First-principles data

a-SiO2 (4.1 OH/nm²), reaction O-H* + HfCp(OMe)3 → O-Hf(C5H5)(OMe)2* + MeOH (HfCp(OMe)3 = (cyclopentadienyl)trimethoxohafnium) at a full inhibitor layer of (dimethylamino)trimethylsilane (bound by SiMe3(NMe2) + H* → SiC3H9* + C2H7N; 2.8 per nm²), cell footprint 1.45 nm²
functional: rev-vdW-DF2//r2SCAN+rVV10
remark: not checked against measurements; one patch of a glass that a learned potential made; the slab has a lower form
E_TS − E(separated reactants): 0.89 eV
activation energy E_a referenced to the adsorbed state: 1.47 eV
ΔE_TS, inhibited minus uninhibited surface, each at its best site: 1.89 eV
ΔE_rxn (separated reactants → adsorbed products): 0.82 eV
reaction energy from the separated reactants to the separated products: 1.04 eV